At the r²SCAN-D4/SMD//B3LYP-D4 level, the aqueous cleavage of the Si-O bond of Si(OSiH3)2F-OSiH3 (a cluster model of SiO2) by water (helped by HF) (3 further explicit waters, etchant at 1 mol/L, associative path) (remark: this method missed its lab check; the change with temperature is unreliable) shows a log10 of the pseudo-first-order Eyring rate constant per bond in s⁻¹ at 80 °C and 1 mol/L etchant of 2.5.
According to ωB97M-V/C-PCM//B3LYP-D4, the aqueous cleavage of the Ge-Sn bond of GeH3-SnH3 (a cluster model of GeSn) by OH⁻ (3 further explicit waters, etchant at 1 mol/L, direct path with no adduct) (remark: this method missed its lab check; the change with temperature is unreliable) has a log10 of the pseudo-first-order Eyring rate constant per bond in s⁻¹ at 80 °C and 1 mol/L etchant of -2.1.
According to r²SCAN-D4/SMD//B3LYP-D4, Si–O bond cleavage by aqueous HF2⁻ in the low-k organosilicate cluster model Si(CH3)(OH)2-OSiH3 (3 added explicit waters, c(etchant) = 1 mol/L, along the associative path) (remark: this method missed its lab check; the change with temperature is unreliable) has a log10 of the pseudo-first-order Eyring rate constant per bond in s⁻¹ at 80 °C and 1 mol/L etchant of 4.1.
According to ωB97M-V/C-PCM//B3LYP-D4, the aqueous cleavage of the Si-O bond of Si(CH3)2(CH2OC(O)(C(CH3)(=CH2)))-OCH2CH3 by OH⁻ (3 added explicit waters, c(etchant) = 1 mol/L, along the associative path) (remark: this method missed its lab check; the change with temperature is unreliable) has a log10 of the pseudo-first-order Eyring rate constant per bond in s⁻¹ at 80 °C and 1 mol/L etchant of 2.4.